DFT results

At the vdW-DF-C09 level, a (101) slab of In₃La₅ in I4/mcm, No. 140 (11.0 Å film) shows a theoretical band gap of 0.00 eV. According to r²SCAN+D3(BJ)-ATM, a (112̄0) slab of CuF₆LiNa in P312, No. 149 (5.0 Å film) has a theoretical band gap of 1.85 eV. At the HSE06 level, Fe in Fm3̄m, No. 225 (remark: doubtful) shows a theoretical band gap of 0.00 eV. In experiments on Fe (phase not stated), the band gap is 0 eV (a metal, no gap). At the PBEsol level, CoIr₂Sc₃ in P3̄m1, No. 164 shows a theoretical band gap of 0.00 eV. At the HSE06 level, the (010) surface of HfW3C4 in C2/m (4.7 Å film) shows a theoretical band gap of 0.00 eV. At the HSE06 level, a (001) slab of MoRhTi₃ in Cmcm, No. 63 (8.8 Å film) shows a theoretical band gap of 0.00 eV. At the PBEsol level, a (010) slab of Ba₂GeO₂S₂ in P2₁/m, No. 11 (6.1 Å film) shows a theoretical band gap of 3.22 eV. At the HSE06@PBE level, CdMg₄O₆Zn in Cm, No. 8 shows a theoretical band gap of 3.41 eV. According to r2SCAN, OSrTeZn in P6₃mc, No. 186 has a theoretical band gap of 2.48 eV. At the HISS level, a (100)-oriented slab of AgAl₂Cu₄ (about 8 Å thick (on the ordered crystal's own axes), with Rh for the outermost Ag) shows a theoretical band gap of 0.00 eV. According to LDA, MgCu2SiS2TeSe in Cm has a theoretical band gap of 0.78 eV. At the HSE06 level, the (010) surface of SrSbO2Cl in P21/m (4.2 Å film) shows a theoretical band gap of 3.93 eV. At the PBEsol level, PtTa in P4/nmm, No. 129 shows a theoretical band gap of 0.00 eV. Experimentally, PtTa (phase not stated) has a band gap of 0 eV (a metal, no gap). At the HSE06 level, AlAuCu₂Mg₄ in C2/m, No. 12 shows a theoretical band gap of 0.00 eV. At the HSE06 level, a (110) slab of S₂Sn in I4̄2d, No. 122 (10.1 Å film) shows a theoretical band gap of 2.73 eV. In experiments on bulk S2Sn (P-3m1), the band gap is 2.17 eV. At the PBEsol level, Ba₂NbO₄ in I4/mmm, No. 139 shows a theoretical band gap of 0.00 eV. According to HSE03, a (100) slab of CoNi in Pnma, No. 62 (8.5 Å film) has a theoretical band gap of 0.00 eV. According to HSE06, RbGaP in C2/m has a theoretical band gap of 1.03 eV. At the TM level, SrScCuSeTe2 in Cmcm shows a theoretical band gap of 0.42 eV. At the HSE06 level, Na2TlPS4 in I-42m shows a theoretical band gap of 3.69 eV. At the optB88-vdW level, a (110)-oriented slab of Ir₈Ru (about 12 Å thick ({100} on the underlying cubic axes)) shows a theoretical band gap of 0.00 eV. According to HISS, a (101̄1) slab of N₂W in P6₄22, No. 181 (7.9 Å film) has a theoretical band gap of 1.62 eV. According to HSE06, a (001) slab of IrPSb in P2₁/c, No. 14 (5.8 Å film) has a theoretical band gap of 0.00 eV. At the HISS level, the (101) surface of MoCuAl4 in P4/mmm (16.9 Å film) shows a theoretical band gap of 0.00 eV.